Calculations on the Ti(Cr) defect in cubic CrLiK2F6 (Fm-3m, no. 225) (site fraction 1/4) with DFT-PBEsol yield a substitutional energy of -2.34 eV.

Calculations on a (0 0 1) slab of tetragonal W2Ti (I4/mmm, no. 139) (slab thickness = 19.0 Å) with DFT-PBEsol yield a calculated Eg of 0.00 eV.

With DFT-HSE06, we obtain for the (100) surface of Hg4ZnS5 (I-4m2) (8.1 Å film) a valence band maximum below the vacuum level of 6.09 eV.

With DFT-HSE06, we obtain for the neutral Va(O) defect (site 3 of 3) in monoclinic BaGeAs2O8 (C2/m, no. 12) (supercell size: 36 atoms) a mean outward NN displacement Δr around the defect of 0.002 Å and a largest atomic shift in the host crystal of 0.312 Å.

Calculations on B10N8AsP (C222) with DFT-HSE06 yield a V/N of 7.0 Å3/atom.

Calculations on a 2D sheet of orthorhombic ScTe3 (Cmcm, no. 63) (1-layer) with DFT-r2SCAN yield a calculated Eg of 0.00 eV.

Calculations on the neutral Va(Au) defect in cubic AuCo3N (Pm-3m, no. 221) (supercell size: 35 atoms) with DFT-HSE06 (remark: doubtful: the cells may be in different spin or electronic states, so their differences needn't come from the stated change) yield a total spin moment ms of the cell of 37.16 μB and a maximum atom-resolved spin moment of 1.852 μB.

In the lab, undoped BaTiO3 (tetragonal, P4mm) shows a band gap of 3.3 eV. Calculations on the neutral Va(O) defect (next to 2 Ti) in monoclinic BaTiO3 (BTO) (Pm, no. 6) (supercell size: 30 atoms) with DFT-r2SCAN yield a calculated largest spacing between adjacent energy levels near the Fermi level of 1.908 eV and a calculated ε(lowest unoccupied) − ε(highest occupied) of 0.000 eV.

With WC, we obtain for a (0 0 1) slab of orthorhombic CdNaAs (Pnma, no. 62) (slab thickness = 8.0 Å) a calculated Eg of 0.22 eV.

With DFT-PBEsol, we obtain for Br substituting for Se in rock-salt SnSe (Fm-3m) (1 in 16) a unit-cell parameter a of 5.966 Å, a mean distance between the dopant and its 6 nearest neighbours of 3.100 Å and a ΔV/V (per-atom volumes) of 1.057 %.

Calculations on monoclinic Cu2UP2O10 (C2/m, no. 12) with DFT-PBEsol yield a calculated largest spacing between adjacent energy levels near the Fermi level of 0.707 eV and a calculated ε(lowest unoccupied) − ε(highest occupied) of 0.500 eV.

With HISS, we obtain for a (0 0 1) slab of monoclinic BiLuO4 (P2/c, no. 13) (slab thickness = 8.1 Å) a valence band maximum below the vacuum level of 9.15 eV.

Calculations on a (1 0 1) slab of tetragonal Al2CuCoRu2 (P4/mmm, no. 123) (slab thickness = 8.3 Å) with DFT-r2SCAN yield a surface energy per unit area of 2.56 J/m2.

With HISS, we obtain for the neutral Va(Mg) defect in tetragonal Mg2SiTe4 (I-42m, no. 121) (supercell size: 56 atoms) a calculated largest spacing between adjacent energy levels near the Fermi level of 2.233 eV.

Experimentally, GaN (P63mc) has a work function of 4.1 eV. With optB88-vdW, we obtain for a (1 1 0) slab of rock-salt gallium nitride (Fm-3m, no. 225) (slab thickness = 13.4 Å) a WF of 4.87 eV.

Calculations on a (1 0 0) slab of orthorhombic Al2GaAuLa (Imm2, no. 44) (slab thickness = 4.3 Å) with DFT (LDA) (remark: doubtful: it includes the strain energy of another functional's geometry) yield a surface energy per unit area of 1.36 J/m2.

With DFT-PBEsol, we obtain for rhombohedral VLi3S3Se (R3m, no. 160) a median optical transition energy E_med of 4.634 eV.

With DFT (LDA), we obtain for monoclinic Mo2WSn2S10 (Cm, no. 8) a calculated direct band gap of 0.523 eV.

With PBEsol+D3(BJ), we obtain for cubic Ga4PSb3 (P-43m, no. 215) an electronic density of states near the Fermi level (within about 0.4 eV) of 0.046 states/eV per atom.

Calculations on the neutral Sr(i) defect in monoclinic IrHfSr2O6 (C2/m, no. 12) (vs. pure elements, 30 atoms/cell) with DFT (LDA) (remark: doubtful: it includes the strain energy of another functional's geometry) yield an E_f of 1.22 eV.

With PBEsol+DMFT, we obtain for monoclinic NiRh4 (C2/m, no. 12) a maximum PM-phase persistent d-shell moment of 0.291 μB, a maximum equal-time d-shell moment of 1.312 μB and a quasiparticle mass renormalisation of 1.437.

With PBEsol+DMFT, we obtain for a (1 1 0) slab of tetragonal Au4Nb (I4/m, no. 87) (slab thickness = 4.5 Å) a maximum PM-phase persistent d-shell moment of 0.769 μB, a maximum equal-time d-shell moment of 1.954 μB and a quasiparticle mass renormalisation of 1.487.

With optB88-vdW, we obtain for the Cd(Ga) defect in tetragonal AlGa2CuSr (I-4m2, no. 119) (site fraction 1/10) (remark: doubtful: it includes the strain energy of another functional's geometry) a substitutional energy of 0.62 eV.

Calculations on monoclinic Ga6Te3Se2S (Cm, no. 8) with r²SCAN+D3(BJ) yield a calculated largest spacing between adjacent energy levels near the Fermi level of 1.026 eV and a calculated ε(lowest unoccupied) − ε(highest occupied) of 1.026 eV.